Q: What does PBEsol give for Si on N's site in wurtzite AlN (P63mc) (charge +1, 2 unpaired electrons) (remark: from a small supercell, whose images affect the defect strongly; sensitive to a small gap between the defect's levels)?
A: The on-site force constant of Si (softest direction) is 11.3 eV/Å², the on-site force constant of Si (intermediate direction) is 12.4 eV/Å² and the on-site force constant of Si (stiffest direction) is 15.9 eV/Å².

Q: What does HSE06 give for Si$_{Te}$ in zinc-blende ZnTe (charge -2) (remark: its small supercell probably lowers the symmetry)?
A: The on-site force constant of Si (softest direction) is 11.3 eV/Å², the on-site force constant of Si (intermediate direction) is 11.5 eV/Å² and the on-site force constant of Si (stiffest direction) is 11.5 eV/Å².